zinc-blende GeSi (space group F-43m), In on Ge's site, in the growth that favours it most, with chemical potentials relative to the elements of 0 eV for In and 0 eV for Ge; r²SCAN with HSE06 band edges (remark: not checked against measurements); formation energy in the 0 charge state with the Fermi level at the valence band maximum: 1.49 eV; formation energy in the -1 charge state with the Fermi level at the valence band maximum: 1.62 eV; E$_{form}$ (E$_F$ at midgap): 1.08 eV
hexagonal lanthana, C$_{O}$ center, on the 1a site with 6 La + 6 O neighbours at a mean 2.94 Å, with the pure elements as reservoirs; HSE06 (remark: an unsure finite-size correction; not checked against measurements); formation energy in the +6 charge state with the Fermi level at the valence band maximum: -7.44 eV
indium(III) phosphide, As$_{P}$ center, in the growth that favours it most, with chemical potentials relative to the elements of -0.02 eV for As and 0 eV for P; r²SCAN+rVV10 with HSE06 band edges (remark: not checked against measurements); formation energy in the 0 charge state with the Fermi level at the valence band maximum: 0.04 eV; E$_{form}$ (E$_F$ at midgap): 0.04 eV
CuAu-ordered GaAlAs$_2$ (space group P$\bar{4}$m2, #115), Cd$_{Al}$ center, an ordered alloy, in the growth that favours it most, with chemical potentials relative to the elements of -0.23 eV for Cd and -1.15 eV for Al; r²SCAN with HSE06 band edges (remark: not checked against measurements); formation energy in the 0 charge state with the Fermi level at the valence band maximum: 1.11 eV; formation energy in the -1 charge state with the Fermi level at the valence band maximum: 1.22 eV; E$_{form}$ (E$_F$ at midgap): 0.30 eV
HZO (space group P2$_1$, #4), In$_{Zr}$ center, an ordered alloy, in the growth that favours it most, with chemical potentials relative to the elements of -2.98 eV for In and -9.04 eV for Zr; r²SCAN with HSE06 band edges (remark: not checked against measurements); formation energy in the +1 charge state with the Fermi level at the valence band maximum: 1.22 eV; formation energy in the -1 charge state with the Fermi level at the valence band maximum: 2.78 eV; E$_{form}$ (E$_F$ at midgap): -0.08 eV
zinc(II) selenide, Al$_{i}$ center, in the growth that favours it most, with chemical potentials relative to the elements of -0.07 eV for Al; r²SCAN with HSE06 band edges (remark: a lower state may be missing; the guest may have taken a host atom's site; not checked against measurements); formation energy in the +1 charge state with the Fermi level at the valence band maximum: 1.18 eV
zinc(II) oxide, Si$_{O}$ center, in the growth that favours it most, with chemical potentials relative to the elements of -2.73 eV for Si and -3.28 eV for O; r²SCAN with HSE06 band edges (remark: an unsure finite-size correction; not checked against measurements); formation energy in the +4 charge state with the Fermi level at the valence band maximum: -2.21 eV; formation energy in the +3 charge state with the Fermi level at the valence band maximum: -0.54 eV
β-Ga2O3 (space group C2/m), Si on Ga's site, on the 4i site with 4 O neighbours at a mean 1.85 Å, in the growth that favours it most, with chemical potentials relative to the elements of -2.33 eV for Si and -0.17 eV for Ga; r²SCAN with HSE06 band edges (remark: not checked against measurements); formation energy in the +1 charge state with the Fermi level at the valence band maximum: -3.21 eV; E$_{form}$ (E$_F$ at midgap): -1.11 eV
BN (space group F-43m), interstitial Si, in the growth that favours it most, with chemical potentials relative to the elements of 0 eV for Si; r²SCAN with HSE06 band edges (remark: a lower state may be missing; the guest may have taken a host atom's site; not checked against measurements); formation energy in the 0 charge state with the Fermi level at the valence band maximum: 13.50 eV
indium gallium zinc oxide (space group R3m, #160), Er$_{Zn}$ center, in the growth that favours it most, with chemical potentials relative to the elements of -5.07 eV for Er and -0.21 eV for Zn; r²SCAN with HSE06 band edges (remark: the guest's 4f shell is frozen; not checked against measurements); formation energy in the +1 charge state with the Fermi level at the valence band maximum: -2.08 eV; E$_{form}$ (E$_F$ at midgap): -0.57 eV
aluminum nitride, Li$_{Al}$ center, in the growth that favours it most, with chemical potentials relative to the elements of -0.56 eV for Li and -2.23 eV for Al; r²SCAN with HSE06 band edges (remark: not checked against measurements); formation energy in the +3 charge state with the Fermi level at the valence band maximum: 4.69 eV; formation energy in the +2 charge state with the Fermi level at the valence band maximum: 4.71 eV; formation energy in the -2 charge state with the Fermi level at the valence band maximum: 7.84 eV; E$_{form}$ (E$_F$ at midgap): 2.25 eV
zinc-blende CdS (space group F-43m), interstitial Ta, in the growth that favours it most, with chemical potentials relative to the elements of -0.63 eV for Ta; r²SCAN with HSE06 band edges (remark: a lower state may be missing; not checked against measurements); formation energy in the +2 charge state with the Fermi level at the valence band maximum: 1.11 eV; formation energy in the +1 charge state with the Fermi level at the valence band maximum: 2.93 eV
α-Al2O3 (space group R-3c), As on O's site, in the growth that favours it most, with chemical potentials relative to the elements of 0 eV for As and -4.68 eV for O; r²SCAN with HSE06 band edges (remark: an unsure finite-size correction; not checked against measurements); formation energy in the +5 charge state with the Fermi level at the valence band maximum: -8.20 eV; formation energy in the +4 charge state with the Fermi level at the valence band maximum: -5.00 eV; formation energy in the +3 charge state with the Fermi level at the valence band maximum: -2.80 eV
ZrO2 (space group Pca21), interstitial C, in the growth that favours it most, with chemical potentials relative to the elements of 0 eV for C; r²SCAN with HSE06 band edges (remark: a lower state may be missing; not checked against measurements); formation energy in the -2 charge state with the Fermi level at the valence band maximum: 12.85 eV; E$_{form}$ (E$_F$ at midgap): 4.91 eV
gallium(III) nitride, Pb$_{Ga}$ center, in the growth that favours it most, with chemical potentials relative to the elements of 0 eV for Pb and -0.27 eV for Ga; r²SCAN with HSE06 band edges (remark: not checked against measurements); formation energy in the +1 charge state with the Fermi level at the valence band maximum: 1.77 eV; E$_{form}$ (E$_F$ at midgap): 3.38 eV
wurtzite CdSe (space group P63mc), interstitial Si, in the growth that favours it most, with chemical potentials relative to the elements of 0 eV for Si; r²SCAN+rVV10 with HSE06 band edges (remark: a lower state may be missing; the guest may have taken a host atom's site; an unsure finite-size correction; not checked against measurements); formation energy in the +4 charge state with the Fermi level at the valence band maximum: -0.22 eV
GeSi$_3$ (space group P$\bar{4}$m2, #115), C$_{Si}$ center, an ordered alloy, on the 1c site with 4 Si neighbours at a mean 2.36 Å, in the growth that favours it most, with chemical potentials relative to the elements of -0.59 eV for C and 0 eV for Si; r²SCAN with HSE06 band edges (remark: not checked against measurements); formation energy in the 0 charge state with the Fermi level at the valence band maximum: 2.21 eV; E$_{form}$ (E$_F$ at midgap): 2.21 eV
cubic STO (space group Pm$\bar{3}$m, #221), Na$_{i}$ center, in the growth that favours it most, with chemical potentials relative to the elements of 0 eV for Na; r²SCAN with HSE06 band edges + a hydrogenic model with r²SCAN's band mass (remark: a lower state may be missing; not checked against measurements); formation energy in the 0 charge state with the Fermi level at the valence band maximum: 3.27 eV
cubic dysprosia, Na$_{i}$ center, in the growth that favours it most, with chemical potentials relative to the elements of 0 eV for Na; r²SCAN with HSE06 band edges (remark: a lower state may be missing; the guest's 4f shell is frozen; not checked against measurements); formation energy in the +1 charge state with the Fermi level at the valence band maximum: -2.25 eV; E$_{form}$ (E$_F$ at midgap): 0.48 eV
3C-silicon carbide (space group F$\bar{4}$3m, #216), Ge$_{C}$ center, in the growth that favours it most, with chemical potentials relative to the elements of 0 eV for Ge and -0.59 eV for C; r²SCAN with HSE06 band edges (remark: not converged with the cell's size; not checked against measurements); formation energy in the +1 charge state with the Fermi level at the valence band maximum: 3.40 eV; formation energy in the 0 charge state with the Fermi level at the valence band maximum: 4.06 eV; E$_{form}$ (E$_F$ at midgap): 4.06 eV
germanium, Mg$_{i}$ center, in the growth that favours it most, with chemical potentials relative to the elements of -0.53 eV for Mg; r²SCAN with HSE06 band edges (remark: an unsure finite-size correction; a lower state may be missing; not checked against measurements); formation energy in the +2 charge state with the Fermi level at the valence band maximum: 1.66 eV; E$_{form}$ (E$_F$ at midgap): 2.42 eV
2H-molybdenum disulphide (space group P6$_3$/mmc, #194), As$_{S}$ center, in the growth that favours it most, with chemical potentials relative to the elements of -0.19 eV for As and -1.23 eV for S; r²SCAN+rVV10 with HSE06 band edges + a hydrogenic model with r²SCAN's band mass (remark: not checked against measurements); formation energy in the 0 charge state with the Fermi level at the valence band maximum: 1.00 eV
Pb2ZrTiO6 (space group R3m), Sn on Ti's site, in the growth that favours it most, with chemical potentials relative to the elements of -0.8 eV for Sn and -5.26 eV for Ti; r²SCAN with HSE06 band edges (remark: not checked against measurements); formation energy in the +2 charge state with the Fermi level at the valence band maximum: 0.91 eV; formation energy in the +1 charge state with the Fermi level at the valence band maximum: -0.08 eV; formation energy in the 0 charge state with the Fermi level at the valence band maximum: 0.12 eV; E$_{form}$ (E$_F$ at midgap): 0.12 eV
ScAl$_7$N$_8$ (space group Cm, #8), Ti$_{i}$ center, an ordered alloy, in the growth that favours it most, with chemical potentials relative to the elements of -0.99 eV for Ti; r²SCAN with HSE06 band edges (remark: a lower state may be missing; the host itself is unstable; the chemical potentials are unsure; an unsure finite-size correction; not checked against measurements); formation energy in the +4 charge state with the Fermi level at the valence band maximum: -4.50 eV; formation energy in the +3 charge state with the Fermi level at the valence band maximum: -3.06 eV; formation energy in the -4 charge state with the Fermi level at the valence band maximum: 29.12 eV